{"compound": "CdIn2SiO6", "space_group": "R3", "system": "+1.5% uniaxial strain along [0001]", "method": "r²SCAN", "electron effective mass [electron masses]": 0.22}
{"compound": "trigonal Pb2Mg2SSe3", "space_group": "P3m1", "method": "mTASK", "electron effective mass [electron masses]": 0.61}
{"compound": "rhombohedral RbKSrCr2O8", "space_group": "R3m", "system": "+4.5% biaxial strain parallel to (0001)", "method": "r²SCAN", "electron effective mass [electron masses]": 3.15}
{"compound": "monoclinic CrTeBr", "space_group": "C2/m", "method": "LDA", "remark": "doubtful: the gap is so narrow that the bands may be inverted", "electron effective mass [electron masses]": 0.51}